Simulation summary

Fr9Bi2Sb (No. 71), (010) biaxial strain, ε = -2.25% / HSE06 / theoretical lowest direct band-gap energy E_dir: 0.467 eV / E_strained − E_unstrained: 0.978 meV/atom / ⟨σ_∥⟩ (tension positive): -0.126 GPa